First-principles data

crystal	space group	case	theory	calculated band gap [eV]
ZrTiGe2O8	I-4, #82	(001) biaxial strain, ε = +1.2%	DD-r2SCANH	4.66